First-principles data

| Formula | Symmetry | Case | Method | Result |
|---|---|---|---|---|
| VO2Cl | Ima2 | - | r2SCAN+U | magnetic moment per atom 0.00 Bohr magnetons per atom |
| CaCu5-type GdCo5 | - | transition: Curie | the spins' linear response (PBE+U, then linear spin waves) | magnon bandwidth from linear-response theory 815 meV |